DFT results

Compound  Symmetry  Case  Functional  Result  experimental value
VBeB4  Pmma  -  r²SCAN  volume per atom 7.8 A^3/atom  -
FeBe5  F-43m  no spin  PBE  density ρ 3.43 g/cc; atomization energy per atom 4.00 eV/atom; D(E_F) 0.92 per eV per atom  FeBe5 (phase not stated): density = 3.289 g/cm³ (X-ray density)
ZnAl₂SiP₄  Pc  -  r²SCAN  density ρ 2.86 g/cc; formation energy with respect to competing phases 17 meV atom⁻¹; atomization energy per atom 3.92 eV/atom  -
Pt₂FeGa  I4/mmm  -  r²SCAN  volume per atom 14.2 A^3/atom  -
Na₃Mn₂S₄  C2  -  r²SCAN  density ρ 2.45 g/cc; formation energy with respect to competing phases 99 meV atom⁻¹; atomization energy per atom 3.50 eV/atom; D(E_F) 0.20 per eV per atom  -
FrRaCrF5  Pmmm  -  r²SCAN+U+rVV10  largest site-resolved magnetic moment 3.12 Bohr magnetons; saturation magnetic polarisation J_s 0.00 T; magnetic energy difference ΔE = E_other − E_FM (lowest-energy other order) -19 meV per magnetic atom  -
KCuMnF₆  C2/c  -  r²SCAN  calculated electronic band gap 0.75 eV  -
LiCrCl₂F₂  P-42₁m  -  r²SCAN+U  volume per atom 15.8 A^3/atom  -
CsMnCrF₆  Imma  -  PBE  largest site-resolved magnetic moment 4.09 Bohr magnetons; saturation magnetic polarisation J_s 0.00 T; magnetic energy difference ΔE = E_other − E_FM (lowest-energy other order) -9 meV per magnetic atom  -
B₂SO₆  C2  -  r²SCAN  ΔE_f -1.88 eV/atom  -
Ir₂Se₂BrCl  P3m1  -  r²SCAN+rVV10  magnetization M 0.00 μB per atom  -
ScPtAl  Pnma  -  PBEsol  density ρ 8.60 g/cc; D(E_F) 0.47 per eV per atom  -